DFT results

When bulk CdTe (phase not stated) is measured, the band gap is 1.44 eV (298 K, one of two polymorphs). A (001) slab of CdTe (space group Pnma, orthorhombic) (15.3 Å thick layer) was studied in HSE, where its theoretical energy band gap equals 1.91 eV. Within r²SCAN, a (0001) slab of Zr3N2 (space group R-3c, rhombohedral) (7.8 Å thick layer) is found to have a surface energy of 2.57 J/m^2. Ta3VN4 (space group P-6m2, hexagonal) was studied in GGA-PBEsol (remark: without LO-TO splitting), where its highest optical phonon frequency at Γ equals 644 cm⁻¹. Within HSE, a film with its surfaces parallel to the (010) planes of Zr2O (thickness ~8 Å, Ti replacing the outermost Zr atoms) is found to have a net spin moment of 0.46 Bohr magnetons per atom. Within GGA-PBEsol, KLuO2 (space group P6_3/mmc, hexagonal) is found to have a formation energy per atom of -2.81 eV per atom. A (001) slab of MnFe2 (space group Fmmm, orthorhombic) (11.9 Å thick layer) was studied in GGA-PBEsol, where its surface energy equals 2.93 J/m^2. A zirconium atom occupying a titanium lattice site in TiRuAl5 (space group P4/mmm, tetragonal) (1 out of 4) was studied in r²SCAN, where its a-axis length equals 4.129 angstrom, its c equals 6.672 angstrom, its mean distance between the dopant and its 12 nearest neighbours equals 2.901 angstrom and its relative change in volume per atom equals 1.469 %. Within GGA-PBEsol, a neutral indium vacancy in CsK2InCl6 (space group R3, rhombohedral) (40-atom supercell) is found to have a total magnetic moment per cell of 3 μ_B and a maximum site-projected spin moment of 0.432 μ_B. Within r²SCAN, ZrWTa2C4 (space group P-1) is found to have a mean atomic volume of 11.3 Å³ per atom. A neutral aluminum vacancy in MoCo2Al (space group P4/mmm, tetragonal) (32-atom cell, chemical potentials of the pure elements) was studied in r2SCAN+rVV10, where its E_form equals 3.58 eV. Within vdW-DF-C09, the (101) surface of CaLaCo4P4 (space group P4/mmm) (3.5 Å film) is found to have a net spin moment of 0.21 Bohr magnetons per atom. A (110) slab of Ti2CrZn (space group P4/mmm, tetragonal) (4.3 Å thick layer) was studied in PET-OMat-S (machine-learned potential), where its surface energy equals 1.89 J/m^2. A neutral Ga-on-Sb antisite (next to 1 Ga and 3 In) in In4Ga2As3Sb3 (space group P1) (36-atom cell, from the pure elements) was studied in r²SCAN (remark: doubtful), where its E_form equals 1.32 eV. A (10-10) slab of La4AsTe3 (space group R-3m, rhombohedral) (5.1 Å thick layer) was studied in rev-vdW-DF2, where its theoretical energy band gap equals 0.00 eV. An indium atom occupying a cadmium lattice site (site 3 of 6) in Cd3SSe2 (space group P3m1, trigonal) (1 out of 18) was studied in r²SCAN, where its a-axis length equals 4.296 angstrom, its c equals 21.04 angstrom, its mean distance between the dopant and its 4 nearest neighbours equals 2.635 angstrom and its relative change in volume per atom equals 1.107 %. Within GGA-PBEsol, a (101) slab of La3Cu4P4O2 (space group I4/mmm, tetragonal) (3.9 Å thick layer) (remark: doubtful) is found to have a vacuum work function of 4.37 eV. A two-dimensional crystal of ZrSSe (space group P2/m, monoclinic) (4-layer slab) was studied in r2SCAN+D3(BJ), where its ionization potential (IP) equals 6.20 eV. Al4GaSb3Se3 (space group Pmm2) was studied in r²SCAN, where its m_e* equals 0.22 m_e. Within DFT-LDA, a ruthenium atom occupying a tantalum lattice site in 1T-TaS2 (space group P-3m1, trigonal) (x_Ru = 25%) is found to have a near-Fermi-level density of states (DOS, window half-width ≈ 0.4 eV) of 0.287 states/eV per atom. A neutral aluminum-on-ruthenium antisite (site 2 of 3) in Ta2Ru5Al3 (space group P-1, triclinic) (30-atom supercell) was studied in r²SCAN, where its near-Fermi-level density of states (DOS, window half-width ≈ 0.4 eV) equals 0.309 states/eV per atom. SrCa2V2O8 (space group C2/m) was studied in DFT-LDA (remark: doubtful: it includes the strain energy of another functional's geometry), where its mixing enthalpy with respect to C2/m Ca3V2O8 and C2/m Sr3V2O8 equals -2.229 meV per atom. MgZnPt3Si (space group R3m, rhombohedral) was studied in vdW-DF3-opt2 (remark: doubtful: it includes the strain energy of another functional's geometry), where its mixing enthalpy with respect to R-3m Mg2Pt3Si and R-3m Zn2Pt3Si equals -16.40 meV per atom. A neutral tungsten vacancy in TaW2Mo3 (space group P4/mmm, tetragonal) (24-atom supercell) was studied in r2SCAN+D3(BJ)-ATM, where its near-Fermi-level density of states (DOS, window half-width ≈ 0.4 eV) equals 0.638 states/eV per atom. HfZrPtSe6 (space group Cm, monoclinic) was studied in mBEEF, where its theoretical lowest direct bandgap equals 1.027 eV. Within MS-B86bl, Ba2Al (space group P-62m, hexagonal) is found to have a formation energy per atom of -0.04 eV per atom. A neutral silver vacancy in Fe2Pt9Ag (space group P4/mmm, tetragonal) (48-atom cell, chemical potentials of the pure elements) was studied in GGA-PBEsol, where its E_form equals 0.98 eV. Ge substituting for Si (next to 4 Hf, 4 Nb and 1 Zr) in HfZrNb2Si2 (space group I4mm) (1 in 10) was studied in GGA-PBEsol, where its near-Fermi-level density of states (DOS, window half-width ≈ 0.4 eV) equals 0.481 states/eV per atom. Within HSE, a (110) slab of LuAlSi (space group Cmcm, orthorhombic) (14.7 Å thick layer) is found to have a vacuum work function of 4.25 eV. Within HSE, Ag substituting for Ru (site 1 of 2) in Ru3Rh2CoAl6 (space group C2/m) (1 in 6) is found to have a substitution energy of 1.52 eV. Within GGA-PBEsol, KCuTe (space group P6_3/mmc, hexagonal) is found to have a formation energy per atom of -0.55 eV per atom. A nitrogen atom occupying an oxygen lattice site in Cs3PtO4 (space group I4/mmm, tetragonal) (1 out of 16) was studied in r²SCAN, where its near-Fermi-level density of states (DOS, window half-width ≈ 0.4 eV) equals 0.863 states/eV per atom. Within GGA-PBEsol, a silver atom occupying a strontium lattice site in scheelite-type SrMoO4 (space group I4_1/a, tetragonal) (1 out of 4) is found to have a substitution energy of 8.60 eV.